silicon vacancy (V_Si) near the interface of SiO2 with (001)-oriented Si0.75Ge0.25 coherently strained to silicon, depth in Si0.75Ge0.25 = 7.8 Å relative to interface 1, first-shell neighbours 1×Ge, 3×Si by r2SCAN (remark: one site in one model; one charge is only metastable; the same calculation in HSE06 missed its lab check) → transition level above valence band of Si0.75Ge0.25 (+2/+1) -0.51 eV, transition level above valence band of Si0.75Ge0.25 (+1/0) -0.28 eV